First-principles data

## Cu4P4As7N (space group P1, No. 1)
HSE06 results
remark: doubtful: it includes the strain energy of another functional's geometry
alloy formation enthalpy from the I-42d parent compounds CuPN2 and CuPAs2: 104.8 meV/atom